| formula | system | theory | remark | result |
|---|---|---|---|---|
| bare (100) face of TiN | surface Ti atom (bonded to 5 N, and to Cl of the adsorbate; level with the adsorbate-free surface's top heavy atom; one of 4 alike) beside intact adsorbed GeCl4, adsorbate coverage of 0.86 per nm² | RPBE ΔSCF on r2SCAN+rVV10 geometries | its lab check passed, but had no case like this; partly dissociated, with a bond stretched by over 18%; its calibration, in a metal, may not carry over | core-level Ti 2p3/2 binding energy (from the Fermi level, calibrated to one measured line) 454.99 eV |
| β-ZrF4(-111) | reaction ZrI* + F* + SiI4(g) → ZrI2* + SiFI3(g) at a top Zr atom (originally bonded to 6 F), 1.80 nm² cell | HSE06-D3(BJ)//r2SCAN+rVV10 | not checked against measurements | reaction energy of the ligand's uptake 0.16 eV |
| α-In$_2$Se$_3$-type Al$_2$SSe$_2$ monolayer ordered S-Al-Se-Al-Se upward | polar starting point (bottom metal in tetrahedra, top metal in octahedra), relaxed | HSE06 on r2SCAN+rVV10 geometries | not checked against measurements; another form is lower than the polar one | out-of-plane 2D polarization (positive upward) -17.95 pC/m; electrostatic potential step (vacuum above minus below) -2.027 V |
| adsorbate-free (0001) surface of the α polymorph of Al$_2$O$_3$ | band of the antisymmetric Mo-F stretch of F bonded to Mo (one mode per cell) at the reacting site after the step MoF6 → MoF5* + F*, A$_{cell}$ = 1.4 nm² | HSE06-D3(BJ) | such values missed their lab check in r2SCAN+rVV10; the product may have lower forms; less sure, as it couples to atoms that were held | harmonic wavenumber 641 cm-1 |
| α-cristobalite SiO2(101) with 4.9 single silanols per nm² | those unreacted O-H bonds that were held in place (1 per cell) around the step O-MoOCl3* + H2O → O-MoOCl2(OH)* + HCl (earlier: MoOCl4 binds at O-H and loses Cl as HCl), 1.6 nm² cell | finite-field PBEsol | not checked against measurements; each bond is taken as a local mode | summed infrared intensity of their stretches (before the step, field normal to the surface) 2 km/mol |
| fluorine-passivated Si$_{0.5}$Ge$_{0.5}$(100)-2×1 surface with a single F bonded to every dimer atom | etch step F2(g) → F (on a further Si) + F (on the site's own Si), with the surface's Ge-Si and Si-Ge parted (the first reaction of F2 near the Si-Si back bond of (*Ge)(*Si)SiF2; once the site has reacted with 1 F2), at a site with one Si that starts bonded to F at 1.59, F at 1.59, Si at 2.34 and Ge at 2.38 Å, 1.22 nm² cell | r2SCAN+rVV10 | its k-points omit Γ, so the gap may be too wide; one random arrangement of the alloy; the saddle may be that of another motion | computed gap of the thin slab with its surface states (at the transition state) 0.66 eV |
| amorphous In-Ga-O with In:Ga = 3:1 | O atom (bonded to 4 In; 3.57 Å from the defect) at an O vacancy holding one H (charge +1; as H on metal; the missing O was bonded to 4 In; nearest metals In at 1.9 Å, In at 2.3 Å, In at 2.6 Å, In at 2.8 Å and In at 3.3 Å) | LAK on r2SCAN geometries | such values missed their lab check; a learned potential made the glass | quadrupole coupling C_Q of ¹⁷O -2.57 MHz |
| interstitial H near the interface of SiO2 on Ge(001) | 7.2 Å into the Ge from interface 2, bonded to 2 Ge at charge +1, bonded to 1 Ge at charge -1 | HISS | one site in one model; a metastable level in HSE06; the same calculation in HSE06 missed its lab check | transition level above valence band of Ge (+1/0) 0.65 eV; transition level above valence band of Ge (0/-1) 0.54 eV |